DFT results

r²SCAN gives Ru-99 Mossbauer data on intermetallic RuRh<sub>2</sub>Pt (space group I-4m2) a ruthenium isomer shift referenced to metallic ruthenium of -0.20 mm/s, an eQV_zz(Ru) of -0.03 mm/s, an electric field gradient (EFG) V<sub>zz</sub> at ruthenium nuclei of -0.43 ×10²¹ V/m² and a η<sub>Q</sub>(Ru) of 0.00. r²SCAN gives the 99Ru Mössbauer spectrum of CaRuP (space group P4/nmm) a ruthenium isomer shift referenced to metallic ruthenium of -0.43 mm/s, an eQV_zz(Ru) of 0.27 mm/s, an electric field gradient (EFG) V<sub>zz</sub> at ruthenium nuclei of 3.48 ×10²¹ V/m² and a η<sub>Q</sub>(Ru) of 0.00.